Simulation summary

1. L12 TaRh<sub>3</sub> (Pm-3m, No. 221), substitutional Pd on the Ta site, sublattice concentration 1/8: r2SCAN substitutional energy 3.40 eV
2. (100)-oriented Fe<sub>5</sub>Co<sub>3</sub> surface (I4/mmm, No. 139), t<sub>film</sub> = 7.9 Å: PBEsol E<sub>vac</sub> − E<sub>F</sub> 4.96 eV
3. Mo2Cr (P-3m1), (0001) surface, 10.6 Å film: SOGGA E<sub>vac</sub> − E<sub>F</sub> 3.90 eV
4. (10-10)-oriented Ba<sub>2</sub>LaAg<sub>6</sub> surface (P6/mmm, No. 191), t<sub>film</sub> = 14.4 Å: r2SCAN+SOC density of states N(E) averaged over approximately E<sub>F</sub> ± 0.2 eV 0.631 states/eV per atom
5. Ca4InSb (P4/mmm), neutral Ca vacancy, 24-atom cell, from the pure elements: r2SCAN formation energy 1.79 eV
6. Mg<sub>3</sub>Y<sub>2</sub>Cu (P6<sub>3</sub>/mmc, No. 194), substitutional Mn on the Mg site, dopant: Mn, 16.7%: PBEsol length of lattice vector a 5.790 Å, lattice constant c 8.962 Å, average distance from the impurity site to the 12 nearest atoms 3.037 Å, relative change in volume per atom -4.199 %
7. Sc3BC3 (P4/mmm), (110) surface, 4.7 Å film: HSE06 ionization potential (IP) 3.77 eV
8. Ta<sub>3</sub>V<sub>8</sub>Au (P3m1, No. 156): HSE12 density of states N(E) averaged over approximately E<sub>F</sub> ± 0.4 eV 0.568 states/eV per atom, G<sub>VRH</sub> 68.39 GPa, E<sub>VRH</sub> 185.4 GPa, c<sub>11</sub> 310.4 GPa, c<sub>12</sub> 178.6 GPa, c<sub>13</sub> 152.3 GPa
9. germanium(IV) sulfide (GeS<sub>2</sub>) (Fdd2, No. 43), substitutional C on the S site (site 1 of 3), sublattice concentration 1/24: LDA calculated widest band gap in the vicinity of the Fermi level 1.208 eV, calculated HOMO-LUMO energy gap ΔE<sub>HL</sub> 1.208 eV; vs experiment: undoped GeS2 (amorphous): optical gap 3.15 eV
10. NiPtO3 (R-3), (11-20) surface, 5.1 Å film: HSE06 (remark: not the ground state) largest atomic spin magnetic moment 1.638 μ_B
11. (10-10)-oriented Ni<sub>2</sub>AgIn<sub>2</sub> surface (P-3m1, No. 164), t<sub>film</sub> = 11.2 Å: HSE06 (remark: doubtful: it includes the strain energy of another functional's geometry) surface energy 1.26 J/m²
12. Hf2ZrS2Se4 (C2/m), sheet, 1 layer: vdW-DF-C09 ionization potential (IP) 5.77 eV
13. CaBi<sub>2</sub>O<sub>4</sub> (C2/m, No. 12): SevenNet-l3i5 (machine-learned potential) G<sub>VRH</sub> 25.61 GPa, E<sub>VRH</sub> 65.46 GPa, ν<sub>H</sub> 0.278, polycrystalline longitudinal elastic wave velocity v<sub>l</sub> 3.476 km/s, transverse wave speed c<sub>T</sub> in a polycrystalline solid 1.929 km/s, θ<sub>D</sub> from the mean sound velocity 244.1 K
14. Fe3Al (Fm-3m), Ta substituting for Fe (next to 8 Fe), 1 in 24: r2SCAN density of states N(E) averaged over approximately E<sub>F</sub> ± 0.4 eV 0.788 states/eV per atom, spin polarisation in the vicinity of the Fermi level -54.12 %, net magnetic moment of the simulation cell (spin only) 54.1 μ_B, largest atomic spin magnetic moment 2.710 μ_B
15. (110)-oriented BaCaZn surface (P4/mmm, No. 123), t<sub>film</sub> = 10.9 Å: LDA surface energy 0.74 J/m²
16. GaAlSe<sub>3</sub>, neutral Al-site vacancy in a sheet, vs. pure elements, 60 atoms/cell: PBEsol (remark: doubtful: the cell isn't fully relaxed) formation energy 4.87 eV
17. Co<sub>3</sub>GaGe<sub>2</sub> (P6/mmm, No. 191), neutral O interstitial defect, 36-atom simulation cell: EV93 density of states N(E) averaged over approximately E<sub>F</sub> ± 0.4 eV 0.748 states/eV per atom, largest atomic spin magnetic moment 0.631 μ_B
18. Ti<sub>3</sub>Ni<sub>4</sub>Zn (C2/m, No. 12): HSE06 density of states N(E) averaged over approximately E<sub>F</sub> ± 0.4 eV 0.606 states/eV per atom
19. In<sub>3</sub>SeF<sub>7</sub>, substitutional Br on the F site (site 1 of 3) in a sheet, sublattice concentration 1/21: HSE06 substitutional energy 1.69 eV
20. ScZr4In (C2/m): r2SCAN length of lattice vector a 4.452 Å, b 14.46 Å, lattice constant c 4.293 Å
21. TiAl3Cu12 (Fmm2): SOGGA density of states N(E) averaged over approximately E<sub>F</sub> ± 0.4 eV 0.317 states/eV per atom
22. PdAu2Sn2 (C2/c), (001) surface, 6.6 Å film: HISS (remark: doubtful: it includes the strain energy of another functional's geometry) surface energy 0.71 J/m²
23. (101)-oriented LaGa<sub>6</sub> surface (P4/nbm, No. 125), t<sub>film</sub> = 7.1 Å: PBEsol average distance from each atom to its closest neighbor 2.670 Å, film thickness measured between the outermost atomic centers 6.403 Å, shortest nearest-neighbor distance 2.479 Å
24. In8PAs3Sb4 (Pmm2): HISS calculated widest band gap in the vicinity of the Fermi level 0.411 eV, calculated HOMO-LUMO energy gap ΔE<sub>HL</sub> 0.411 eV
25. AgAt (F-43m), (110) surface, 11.7 Å film: WC (remark: doubtful: the cells may differ in a second way, such as a distortion that only some of them made, so their differences needn't come from the stated change) electron affinity χ 4.63 eV
26. L21 MnFe<sub>2</sub>Si, substitutional Bi on the Si site, sublattice concentration 1/8: r2SCAN+rVV10 (remark: doubtful: the run may have ended in a false, metastable or unconverged electronic or spin state) density of states N(E) averaged over approximately E<sub>F</sub> ± 0.4 eV 0.932 states/eV per atom, spin polarisation in the vicinity of the Fermi level -22.78 %, net magnetic moment of the simulation cell (spin only) 47.6 μ_B, largest atomic spin magnetic moment 2.662 μ_B
27. HfTa2Cr8Al (P3m1): r2SCAN length of lattice vector a 4.865 Å, lattice constant c 7.981 Å
28. (110)-oriented Mn<sub>4</sub>FePtNi<sub>4</sub> surface (P4/m, No. 83), t<sub>film</sub> = 18.8 Å: HSE06 calculated band gap 0.00 eV
29. AlIn4As2Sb3 (Cm): LDA (remark: doubtful: it includes the strain energy of another functional's geometry) formation energy per atom -0.15 eV/atom
30. (100)-oriented Zr<sub>2</sub>Co<sub>2</sub>Au surface (P4/mbm, No. 127), t<sub>film</sub> = 3.4 Å: PBEsol+SOC (remark: doubtful: it includes the strain energy of another functional's geometry) surface energy 2.12 J/m²
31. ordered Hf<sub>0.5</sub>Ti<sub>0.5</sub>SiO<sub>4</sub> (Immm, No. 71), neutral O-site vacancy (next to 1 Hf, 1 Si and 1 Ti), 48-atom simulation cell: MGGAC (remark: doubtful) net magnetic moment of the simulation cell (spin only) 0.203 μ_B, largest atomic spin magnetic moment 0.586 μ_B
32. (10-10)-oriented Sc<sub>2</sub>ZrAl<sub>6</sub> surface (P6/mmm, No. 191), t<sub>film</sub> = 19.9 Å: HSE06 E<sub>vac</sub> − E<sub>F</sub> 4.33 eV